Computed values

PBEsol predicts that a rhombohedral barium nitride Ba2N(10-11) slab in R-3m, #166 (10.1 Å film) has a workfunction of 2.07 eV. LDA predicts that a monoclinic Pb6 S3 Se1 Te2(110) slab in P2/m, #10 (3.8 Å film) has a conduction band minimum below the vacuum level of 4.00 eV. PBEsol gives Se substituting for B in CrB-type NbB in Cmcm (1 in 14) a lattice parameter a of 3.313 Å, a cell parameter along the b axis of 8.744 Å, a lattice constant c of 3.197 Å, an average distance from the dopant site to its 2 nearest neighbors of 2.215 Å and a volumetric strain based on volume per atom of 3.160 %. RPBE predicts that tetragonal Cl1 H1 K1 Na1 in I-4m2, #119 has a formation energy of -0.92 eV per atom. PBEsol gives an orthorhombic bismuth niobium telluride BiNbTe4(110) slab in Imma, #74 (11.4 Å film) a mean nearest-neighbour (NN) spacing of 2.764 Å, a vertical distance between the film's topmost and bottommost nuclei of 9.113 Å and a shortest nearest-neighbor distance of 2.614 Å. PBE predicts that the (11-20) surface of AuAlO2 in R-3m (7.2 Å film) has a VBM depth below vacuum of 4.52 eV. PBE gives orthorhombic Ge1 O8 Si1 Sn2 in Imm2, #44 (remark: doubtful: it includes the strain energy of another functional's geometry) a formation energy of -1.72 eV per atom. PBE gives a neutral As-site vacancy (V_As) (site 6 of 7) in monoclinic gallium aluminum arsenide GaAl6As7 in Cm, #8 (42-atom cell) a maximum atom-resolved spin moment of 0.064 μB.